Formula; Space group; System; Theory; Remark; ¹⁷O quadrupolar coupling constant CQ [MHz]
monoclinic HfO₂; P2₁/c, #14; Hf-site Nb neighboring Hf-site In, charge -1, spin 1/2, about C1 symmetry, nucleus: O with 1 Nb at 1.94 Å, 1 Hf at 2.10 Å and 1 In at 2.13 Å, 1.94 Å from the atom with the most spin; PBEsol on HSE06 geometries; the sign means little, as η is near 1; -1.30